Computed values

[r2SCAN] orthorhombic In4PtIrY2 in Amm2: elastic constant (C11) = 119 GPa, elastic constant (C12) = 100 GPa, elastic constant (C13) = 74.4 GPa, elastic constant (C22) = 150 GPa, elastic constant (C23) = 78.8 GPa, elastic constant (C33) = 151 GPa
[r²SCAN+rVV10] triclinic C16H12BrNO in P-1: elastic constant (C11) = 12.0 GPa, elastic constant (C12) = 12.3 GPa, elastic constant (C13) = 10.5 GPa, elastic constant (C22) = 19.4 GPa, elastic constant (C23) = 10.8 GPa, elastic constant (C33) = 28.1 GPa
[r2SCAN] tetragonal Mo5TiGe2 in P-4m2: elastic constant (C11) = 444 GPa, elastic constant (C12) = 127 GPa, elastic constant (C13) = 133 GPa, elastic constant (C33) = 429 GPa, elastic constant (C44) = 114 GPa, elastic constant (C66) = 108 GPa
[r²SCAN+rVV10] tetragonal Sr4GeAs4 in P4_2/nmc: elastic constant (C11) = 84.2 GPa, elastic constant (C12) = 35.0 GPa, elastic constant (C13) = 25.1 GPa, elastic constant (C33) = 82.6 GPa, elastic constant (C44) = 24.4 GPa, elastic constant (C66) = 40.8 GPa
[r²SCAN+U] monoclinic FeMn2BaSi2O9 in C2: elastic constant (C44) = 52.0 GPa, elastic constant (C55) = 40.9 GPa, elastic constant (C66) = 28.3 GPa, elastic constant (C15) = 0.1 GPa, elastic constant (C25) = -6.2 GPa, elastic constant (C35) = -15.0 GPa
[r2SCAN] rhombohedral ordered Mg0.5Zn0.5HfRh2 in R-3m: elastic constant (C11) = 295 GPa, elastic constant (C12) = 132 GPa, elastic constant (C13) = 127 GPa, elastic constant (C33) = 298 GPa, elastic constant (C44) = 76.4 GPa, elastic constant (C14) = -6.9 GPa
[r²SCAN+rVV10] monoclinic C13H14Cl2N4OZn in P2/c: elastic constant (C46) = 2.1 GPa
[r2SCAN] monoclinic Sn4Pt2Rh in C2/m: elastic constant (C11) = 232 GPa, elastic constant (C12) = 68.5 GPa, elastic constant (C13) = 71.8 GPa, elastic constant (C22) = 101 GPa, elastic constant (C23) = 91.9 GPa, elastic constant (C33) = 156 GPa